First-principles data

Task: estimate the HSE06 result for La4CoSb2 (Cmmm).
Answer: incompressibility 48 GPa

Task: estimate the PBEsol result for C(i)^{0} in Ca9Bi3N2 (P-3m1) (28-atom cell) (remark: doubtful: the average over energy may be far from the value at the Fermi level itself, and can even change the other way).
Answer: density of states within about 0.4 eV of the Fermi energy 0.184 states/eV per atom

Q: What does r2SCAN give for Y2BiCu3O6 (C2/m)?
A: The effective mass of electrons is 2.07 m_0.

Task: estimate the r2SCAN result for Hf2Zr4CoIn2 (Amm2).
Answer: volume 21.2 Å³ per atom

Task: estimate the r2SCAN result for the BaNbRhO6 (11-20) surface (P312) (7.9 Å film).
Answer: highest spin magnetic moment among all atomic sites 0.371 μ_B

Task: estimate the r2SCAN result for a neutral Se vacancy (3-fold site) in SrCuMnSe3 (Cmcm) (36-atom cell, from the pure elements).
Answer: E_form 0.96 eV

Task: estimate the r2SCAN result for a neutral O vacancy (2-fold site) in Sr3Cr2O8 (R-3m) (26-atom cell, from the pure elements).
Answer: E_form 4.43 eV

Q: What does HSE06 give for Pd substituting for Ni in ZrNiAuAl (P-6m2) (1 in 8)?
A: The substitution energy is -0.73 eV.

Q: What does r2SCAN give for Cd8Zr3TiO16 (P2)?
A: The mass density is 6.227 g/cm^3, the mean nearest-neighbour (NN) spacing is 2.103 Å, the unit-cell parameter a is 6.595 Å, the b-axis lattice constant is 6.588 Å, the c-axis lattice parameter is 9.064 Å and the angle between the a and c axes of the conventional cell is 90.53 °.

Task: estimate the PBEsol result for the Ti3Ge2 (100) surface (P4/mbm) (6.7 Å film).
Answer: γ_surf 2.48 J/m²

Q: What does r2SCAN give for Ru(Ir)^{0} (next to 4 Fe, 7 Ir and 1 Ru) in RuFeIr4 (Pmmm) (36-atom cell, from the pure elements)?
A: The E_form is 0.18 eV.

Q: What does r2SCAN+SOC give for a neutral Ca vacancy in Ca2VIr3 (P63/mmc) (36-atom cell, from the pure elements) (remark: doubtful: it includes the strain energy of another functional's geometry)?
A: The E_form is 2.70 eV.

Q: What does HSEsol give for the YLuO3 (11-20) surface (R3c) (8.5 Å film)?
A: The calculated E_gap is 4.64 eV.

Q: What does optB88-vdW give for In(Ti) in TiSnS2Se2 (Imm2) (1 in 6) (remark: doubtful: it includes the strain energy of another functional's geometry)?
A: The substitution energy is 2.77 eV.

Q: What does r2SCAN give for the La2Co2Ge2N (010) surface (C2/m) (5.9 Å film)?
A: The work function is 3.61 eV.

Q: What does PBEsol give for As(Te) (site 3 of 5) in low-temperature triclinic IrTe2 (1 in 30)?
A: The substitution energy is 0.31 eV.

Q: What does HSE06 give for LaHfSbO6 (P312)?
A: The calculated E_gap is 5.23 eV.

Task: estimate the PBEsol result for Zr5Ga4 (P6_3/mcm).
Answer: density of states within about 0.4 eV of the Fermi energy 0.892 states/eV per atom

Task: estimate the r2SCAN result for Zn(Mn) in MnAu5Al (P4/mmm) (1 in 4).
Answer: substitution energy 0.40 eV

Q: What does HSE06 give for the Hg2Zn2SeTe3 (11-20) surface (P3m1) (8.7 Å film)?
A: The electron affinity χ is 3.92 eV.

Task: estimate the HSEsol result for the BaAuIn2Ge (100) surface (I4mm) (7.0 Å film) (remark: doubtful: it includes the strain energy of another functional's geometry).
Answer: γ_surf 0.76 J/m²

Task: estimate the PBEsol+SOC result for LaCoC (P4_2/mmc) (remark: doubtful: the k-mesh, or the interpolation on it, may be too coarse).
Answer: density of states within about 0.4 eV of the Fermi energy 0.734 states/eV per atom

Task: estimate the r2SCAN result for Zr2MoGe6 (C222).
Answer: density of states within about 0.4 eV of the Fermi energy 0.299 states/eV per atom

Q: What does HSE06 give for Pb4AsI5 (C2/m)?
A: The volume is 40.7 Å³ per atom.

Task: estimate the PBEsol result for Hf substituting for Ta in TaRu3Al2 (P4/mmm) (1 in 4).
Answer: substitution energy -0.17 eV

Q: What does PBEsol give for the KBiSeTe (11-20) surface (R3m) (10.9 Å film)?
A: The calculated smallest valence-to-conduction band gap at the same k-point is 1.060 eV.

Q: What does CAM-B3LYP give for Cu2HgSiSe4 (Pmn2_1)?
A: The calculated largest spacing between adjacent energy levels near the Fermi level is 3.605 eV and the calculated energy of the lowest unoccupied state relative to the highest occupied state is 3.605 eV.

Task: estimate the PBEsol result for Zn(Ag) in MgAg2SnS4 (P-42m) (1 in 8).
Answer: substitution energy -0.70 eV

Q: What does HSE06 give for the Rh6Al2B (111) surface (Fm-3m) (13.5 Å film)?
A: The work function is 4.78 eV.

Q: What does optB88-vdW give for V(Zr)^{0} (site 1 of 3) in HfZr6N7 (C2/m) (28-atom cell)?
A: The density of states within about 0.4 eV of the Fermi energy is 0.287 states/eV per atom.

Q: What does PBEsol give for BaAgZn2Ga (C2)?
A: The density of states within about 0.4 eV of the Fermi energy is 0.527 states/eV per atom.

Q: What does PBEsol give for Ba3FeTa2O9 (P-3m1)?
A: The net spin moment is 0.27 μB/atom.